| crystal | case | theory | remark | result |
|---|---|---|---|---|
| monoclinic hafnium(IV) oxide | silicon substituting for hafnium adjacent to an oxygen monovacancy, defect charge 0, O site with CN = 3, host d(O–Hf) = 2.04–2.14 Å | r2SCAN | - | Bader charge on a single O atom at 3.1 Å from the defect centre -1.39 e; Bader charge on a single Hf atom at 3.1 Å from the defect centre 2.60 e; Bader charge on a single O atom at 3.2 Å from the defect centre -1.30 e; Bader charge on a single O atom at 3.4 Å from the defect centre -1.30 e; Bader charge on a single O atom at 3.5 Å from the defect centre -1.30 e; Bader charge on a single Hf atom at 3.8 Å from the defect centre 2.64 e |
| TiN(111) ending in a complete oxygen layer at the would-be nitrogen sites, with every third O atom bonded to H | reaction O-[C5H13O2Si]* + Ru(EtCp)2 → O-Ru(EtCp)* + [C5H13O2Si]EtCp (Ru(EtCp)2 = bis(ethylcyclopentadienyl)ruthenium) at a full inhibitor layer of trimethoxy(propyl)silane (bound by Si(nPr)(OMe)3 + H* → SiC5H13O2* + CH4O; 1.8 per nm²), cell footprint 1.62 nm² | rev-vdW-DF2//r2SCAN+rVV10 | not checked against measurements; a surface atom is drawn up, over an unknown barrier; from a constrained structure, not a true saddle; other bonds change too | E_TS relative to the separated reactants 5.49 eV; barrier height measured from the adsorbed state 6.18 eV |